According to HISS, ZnMn2As2 [P-3m1] (structure relaxed at the r²SCAN level) has a theoretical Eg (direct) of 1.50 eV.

According to r²SCAN+rVV10, Heusler SnTiRu2 [Fm-3m] has a theoretical Eg (direct) of 0.23 eV.

According to r²SCAN+D4, scheelite-type NaIO4 has a theoretical Eg (direct) of 2.67 eV.

At the HSE06 level, Ag2Nb(S2)(P2S6) [Pnma] (on the r2SCAN structure) shows a theoretical Eg (direct) of 2.70 eV.